DFT-HSE06 predicts that Ir incorporated on the Pt sublattice (6-fold site) in PtI$_3$ (C2/c, no. 15) (1 out of 8) has a computed largest E$_g$ near the Fermi energy of 0.987 eV and a computed HOMO-LUMO gap of 0.000 eV.
MS-B86bl predicts that the (110) surface of NbScO$_4$ (C2/m, no. 12) (thickness t = 3.7 Å) has a valence band maximum below the vacuum level of 6.94 eV.
DFT-r2SCAN predicts that a neutral N vacancy defect (site 2 of 3) in WZrBaN$_4$ (P2$_1$/m, no. 11) (periodic cell with 28 atoms) has a total spin magnetic moment of the cell of 1 μ_B and a maximum spin magnetic moment on a single atom of 0.132 μ_B.
DFT-r2SCAN predicts that Cu incorporated on the Cr sublattice in CrMo$_3$Hf$_2$ (R$\bar{3}$m, no. 166) (1 out of 4) has a unit-cell parameter a of 5.264 Å, a lattice parameter c of 12.84 Å, a mean dopant-site bond length (CN = 6) of 2.650 Å and a change in average atomic volume of 0.147 %.
r2SCAN+D3(BJ) gives a neutral Rh vacancy in a sheet of BiRhBr6 (32-atom cell) a total spin magnetic moment of the cell of 3 μ_B and a maximum spin magnetic moment on a single atom of 0.230 μ_B.
HSEsol predicts that the (11$\bar{2}$0) surface of GaZnMg (P$\bar{6}$m2, no. 187) (thickness t = 10.8 Å) (remark: doubtful: it includes the strain energy of another functional's geometry) has a surface energy per unit area of 0.95 J/m².
N12 predicts that the (110) surface of Cu$_3$InO$_2$ (Cmce, no. 64) (thickness t = 4.6 Å) (remark: doubtful: it includes the strain energy of another functional's geometry) has a surface energy per unit area of 0.32 J/m².
TM predicts that L12 Pt3Sn (Pm-3m) has a N(E) within ~0.4 eV of E$_F$ of 0.348 states/eV per atom.